reaction Ir(Me-amd)(CO)2* → Ir(CO)2* + Me-amd* on Ir(111) precovered with 7.4 Si per nm², 1.61 nm² cell, Me-amd: N,N'-dimethylacetamidinate | harmonic transition-state theory on r2SCAN+rVV10//rev-vdW-DF2 (remark: the same calculation in rev-vdW-DF2 missed its lab check on clean surfaces' barriers; the barrier may be far too high, as the path may not begin at the reactant's lowest pose; the path may rise further; only an estimate, as no saddle converged; may be too fast, as any rise to the separated fragments isn't counted) | log10 of the fraction of gas-phase collisions with the surface that lead to reaction at 300 °C 0.0
zinc-blende ZnSe [F-43m], interstitial H next to interstitial H, charge 0, D2d symmetry, atom: the other of the defect's two H, with 1 H as neighbours | r²SCAN | maximum eigenvalue of the atom's 3×3 on-site Hessian block (all other atoms frozen) 34.0 eV/Å² | on-site force constant along the intermediate principal axis (all other atoms fixed) 1.30 eV/Å² | on-site force constant along the softest direction (all other atoms fixed) 0.45 eV/Å² | decrease in harmonic zero-point energy on replacing hydrogen with deuterium 57 meV
reaction Cu(P(CH3)3)(Cp)* → Cu(cyclo[CCHCHCHCH])(P(CH3)3)* + H* on Al-terminated θ-CuAl2(001) precovered with 3.3 (Cp) per nm², supercell area of 1.83 nm² | harmonic transition-state theory on r2SCAN+rVV10//rev-vdW-DF2 (remark: the same calculation in rev-vdW-DF2 missed its lab check on clean surfaces' barriers; the surface itself rearranges; the layer rearranges into a higher form than its reference, and a lower one may exist; the search may have missed a lower arrangement of the layer; may be too fast, as any rise to the separated fragments isn't counted) | decadic logarithm of the forward rate coefficient in s⁻¹ at 200 °C 2.4 | decadic logarithm of the forward rate coefficient in s⁻¹ at 300 °C 3.9 | decadic logarithm of the forward rate coefficient in s⁻¹ at 400 °C 5.0
subsurface interstitial H under the Al-terminated γ-TiAl(110) surface, indices of the four-atom cell, 1.5 H atoms/nm², most stable site 2.15 to 5 Å deep | rev-vdW-DF2 | lowest of the three H normal-mode frequencies in a rigid host 275 1/cm | ν_mid(H) (middle of 3 modes, fixed host) 1112 1/cm | H vib. freq. (fixed host, max. of 3 modes) 1133 1/cm